{"compound": "bare, unpassivated amorphous InGaZnO4", "system": "surface Zn atom (bonded to 3 O, and to Cl of the adsorbate; 1.7 Å below the adsorbate-free surface's top heavy atom) beside intact adsorbed InCl3, θ = 0.86 nm⁻²", "method": "HSE06 ΔSCF on r2SCAN+rVV10 geometries", "remark": "its lab check passed, but had no case like this; one small patch, and a learned potential made the glass; its calibration, in a metal, may not carry over", "Zn 2p3/2 binding energy (referenced to the vacuum level of the adsorbate-free surface, calibrated to one measured line) [eV]": 1027.79}
{"compound": "ZnO(10-10) (wurtzite, clean surface)", "system": "surface Zn atom (bonded to 3 O, and to O of the adsorbate; 0.1 Å above the adsorbate-free surface's top heavy atom; one of 2 alike) beside the adsorbed product of the step MoO2Cl* → MoO2* + Cl* (earlier: MoO2Cl2 dissociates at its bond to Cl), θ = 0.75 nm⁻²", "method": "PBEsol ΔSCF on r2SCAN+rVV10 geometries", "remark": "its lab check passed, but had no case like this; its calibration, in a metal, may not carry over; the product may have lower forms", "Zn 2p3/2 binding energy (referenced to the vacuum level of the adsorbate-free surface, calibrated to one measured line) [eV]": 1025.99}
{"compound": "α-cristobalite SiO2(101) with 4.9 single silanols per nm²", "system": "Zn atom (bonded to 2 Cl, and to 2 O of the surface) of intact adsorbed ZnCl2, coverage 0.61 per nm²", "method": "PBEsol ΔSCF on r2SCAN+rVV10 geometries", "remark": "its lab check passed, but had no case like this; its calibration, in a metal, may not carry over", "Zn 2p3/2 binding energy (referenced to the vacuum level of the adsorbate-free surface, calibrated to one measured line) [eV]": 1028.19}
{"compound": "hydroxyl-covered (0001) face of alpha-Al2O3 bearing 15.3 bridged OH groups per square nanometre", "system": "Zn atom (bonded to 2 C, and to O of the surface) of intact adsorbed ZnMe2, θ = 0.73 nm⁻²", "method": "PBEsol ΔSCF on r2SCAN+rVV10 geometries", "remark": "its lab check passed, but had no case like this; its calibration, in a metal, may not carry over", "Zn 2p3/2 binding energy (referenced to the vacuum level of the adsorbate-free surface, calibrated to one measured line) [eV]": 1026.17}
{"compound": "bare, unpassivated (110) NiAl", "system": "Zn atom (bonded to 2 C, and to 2 Al of the surface) of intact adsorbed ZnMe2, θ = 1.08 nm⁻²", "method": "RPBE ΔSCF on r2SCAN+rVV10 geometries", "remark": "its lab check passed, but had no case like this; its calibration, in a metal, may not carry over; at best metastable, as a reacted form is lower", "Zn 2p3/2 core-electron binding energy (CEBE) from EF on a scale anchored to one measured line [eV]": 1021.22}